Computed values

When Co on La's site in hexagonal La2O3 (P-3m1) (charge -1, spin 3/2, about C3v symmetry, nucleus: Co with 4 O at 2.00 to 2.08 Å, part of the defect and with the most spin) is calculated with r2SCAN on HSE06 geometries (remark: not checked against measurements), the ⁵⁹Co NQCC is -105 MHz.

When Mg-site Co in rock-salt MgO (charge -1, spin 1, about Oh symmetry, nucleus: Co with 6 O at 2.21 Å, part of the defect and with the most spin) is calculated with DFT-HSE06 (remark: not checked against measurements), the ⁵⁹Co NQCC is 0.00 MHz.